HSE06 hybrid DFT run on RuO2 (P42/mnm), Rh substituting for Ru, 1 in 8 finished: density of states N(E) averaged over approximately EF ± 0.4 eV = 0.233 states/eV per atom
optB88-vdW run on FeB-type titanium monosilicide finished: density of states N(E) averaged over approximately EF ± 0.4 eV = 0.424 states/eV per atom
HSE06 hybrid DFT run on hexagonal HfPdNiAl (P-6m2, hexagonal) finished: density of states N(E) averaged over approximately EF ± 0.4 eV = 0.425 states/eV per atom
r2SCAN+D3(BJ) run on In2Sb3GaTe9 (Cm) finished: density ρ = 6.295 g/cm³, average nearest-neighbour interatomic distance = 2.879 Å, length of lattice vector a = 20.67 Å, unit cell dimension b = 4.177 Å, c = 13.90 Å, lattice parameter β (conventional cell) = 127.1 deg
DFT (PBEsol) run on La5CoSn (P4/mmm), Rh substituting for Co, 1 in 4 finished: substitution energy E_sub = -1.2 eV
rVV10 run on rhombohedral Pt3NiSe8 (R-3m, rhombohedral), chlorine incorporated on the selenium sublattice (next to 3 Pt), substituted fraction x = 1/32 finished: density of states N(E) averaged over approximately EF ± 0.4 eV = 0.341 states/eV per atom
rVV10 run on 6R-tantalum disulphide (R3m, rhombohedral), manganese incorporated on the tantalum sublattice (site 1 of 2), substituted fraction x = 1/8 finished: density of states N(E) averaged over approximately EF ± 0.4 eV = 0.562 states/eV per atom, largest local magnetic moment (spin contribution) = 2.109 μ_B
r2SCAN meta-GGA run on Hf3Co2Zn3 (P31m), neutral Co vacancy, 24-atom cell finished: mean outward relaxation of the nearest neighbours around the defect = -0.012 Å, maximum atomic displacement in the host lattice = 0.095 Å